B2Fe5Hf2Mo [P4/mbm, tetragonal] was studied in r2SCAN meta-GGA, where its B 2p orbital occupancy per atom equals 2.7 and its E_F-referenced center of mass of the occupied B 2p partial DOS equals -3.95 eV.
Within r2SCAN meta-GGA, InTi6W [R-3m, rhombohedral] is found to have a Ti 3d orbital occupancy per atom of 2.9, an E_F-referenced center of mass of the occupied Ti 3d partial DOS of -1.23 eV, a W 5d orbital occupancy per atom of 5.2, an E_F-referenced center of mass of the occupied W 5d partial DOS of -1.54 eV, an In 5s orbital occupancy per atom of 1.2 and an E_F-referenced center of mass of the occupied In 5s partial DOS of -6.25 eV.